First-principles data

Ag2InAlSe4 (space group #82) was studied in r2SCAN+rVV10, harmonic, where its r2SCAN rms vibrational amplitude of Ag per Cartesian direction at 298 K equals 0.199 Å. Ag2InGaSe4 (space group I-4) was studied in r2SCAN+rVV10, harmonic, where its r2SCAN rms vibrational amplitude of Ag per Cartesian direction at 298 K equals 0.202 Å. AcAgOS (space group #129) (element: Ag) was studied in r2SCAN, harmonic, where its r2SCAN rms vibrational amplitude of Ag per Cartesian direction at 298 K equals 0.150 Å. Within r2SCAN, harmonic, Ag2SiP2 (space group #122) (element: Ag) is found to have a r2SCAN rms vibrational amplitude of Ag per Cartesian direction at 298 K of 0.145 Å. CaAg2O4 (space group I41/a) was studied in r2SCAN, harmonic, where its r2SCAN rms vibrational amplitude of Ag per Cartesian direction at 298 K equals 0.0675 Å.